compound & symmetry & functional & result \\
\hline
barium gallate (BaGa$_2$O$_4$) & #173 & r2SCAN shifted to the HSE06 gap & refractive index at 589 nm (E ⊥ c) 1.79; c-axis refractive index at 589 nm 1.76 \\
HgO$_8$P$_2$Pu & #12 & r2SCAN shifted to the HSE06 gap & refractive index along c* at a wavelength of 589 nm 1.73; index of refraction along b at a wavelength of 589 nm 1.74; index of refraction for a-polarized light (589 nm) 1.82 \\
MnFeSe2 & P-4m2 & r2SCAN+rVV10 shifted to the HSE06 gap & refractive index at 589 nm (E ⊥ c) 3.26; c-axis refractive index at 589 nm 2.60 \\
AtCs$_2$O$_6$Rb$_3$ & #12 & r2SCAN shifted to the HSE06 gap & index of refraction for a-polarized light (589 nm) 1.84; index of refraction along b at a wavelength of 589 nm 1.86; refractive index along c* at a wavelength of 589 nm 1.88 \\
B$_2$K$_2$S$_5$ & #62 & r2SCAN+rVV10 shifted to the HSE06 gap & index of refraction for a-polarized light (589 nm) 2.07; index of refraction along b at a wavelength of 589 nm 1.72; c-axis refractive index at 589 nm 2.20 \\
Br$_4$CsFeRb & #2 & r2SCAN+U+rVV10 shifted to the HSE06 gap & refractive index at 589 nm in a direction 40° from the b axis 1.76; index of refraction at 49° to the a-axis for a wavelength of 589 nm 1.76; index of refraction at 47° to the a-axis for a wavelength of 589 nm 1.77 \\
C$_2$H$_{12}$FN$_6$O$_3$P & #8 & r2SCAN+rVV10 shifted to the HSE06 gap & c-axis refractive index at 589 nm 1.52; index of refraction along b at a wavelength of 589 nm 1.53; n(589 nm) for E ⊥ bc 1.58 \\
C$_6$H$_5$NO$_2$S$_3$ & #14 & r2SCAN+rVV10 shifted to the HSE06 gap & index of refraction at 27° to the a-axis for a wavelength of 589 nm 1.73; index of refraction along b at a wavelength of 589 nm 2.03; index of refraction at 589 nm for light polarized 48° from the c-axis 2.08 \\
BeBr$_4$Cs$_2$ & #11 & r2SCAN+rVV10 shifted to the HSE06 gap & index of refraction at 22° to the a-axis for a wavelength of 589 nm 1.74; index of refraction along b at a wavelength of 589 nm 1.74; index of refraction at 589 nm for light polarized 14° from the c-axis 1.75 \\
palladium tetrafluoride (PdF$_4$) & #43 & r2SCAN shifted to the HSE06 gap & index of refraction for a-polarized light (589 nm) 2.15; index of refraction along b at a wavelength of 589 nm 2.14; c-axis refractive index at 589 nm 2.01 \\
AcCs$_3$O$_8$V$_2$ & #164 & r2SCAN shifted to the HSE06 gap & refractive index at 589 nm (E ⊥ c) 1.85; c-axis refractive index at 589 nm 1.88 \\
Bi2(SO4)3 & P21/c & r2SCAN shifted to the HSE06 gap + SOC & index of refraction at 589 nm for light polarized 9° from the c-axis 1.82; refractive index at 589 nm nearly parallel to a* 1.85; index of refraction along b at a wavelength of 589 nm 1.85 \\
HgS$_4$Tl$_2$U & #10 & r2SCAN+rVV10 shifted to the HSE06 gap & index of refraction at 589 nm for light polarized 24° from the c-axis 2.87; index of refraction at 24° to the a-axis for a wavelength of 589 nm 3.47; index of refraction along b at a wavelength of 589 nm 3.49 \\
FrRbI2 & R-3m & r2SCAN shifted to the HSE06 gap + SOC & refractive index at 589 nm (E ⊥ c) 1.75; c-axis refractive index at 589 nm 1.76 \\
Mo$_4$Nd$_2$O$_{15}$ & #2 & r2SCAN shifted to the HSE06 gap & index of refraction at 24° to the a-axis for a wavelength of 589 nm 2.05; index of refraction at 589 nm for light polarized 39° from the c-axis 2.07; refractive index at 589 nm in a direction 47° from the b axis 2.10 \\
BGGS (BaGa$_2$GeS$_6$) & #15 & r2SCAN+rVV10 shifted to the HSE06 gap & index of refraction along b at a wavelength of 589 nm 2.30; index of refraction at 589 nm for light polarized 40° from the c-axis 2.34; index of refraction at 17° to the a-axis for a wavelength of 589 nm 2.37 \\